With r2SCAN+rVV10, we obtain for a 5-atom Sb cluster on TiN(111), with a full layer of NH in the places of the next N (unreacted with the surface) (remark: this method missed its lab check; an idealized termination) an energy of the heaped or upright form less the flat-lying form of 0.31 eV.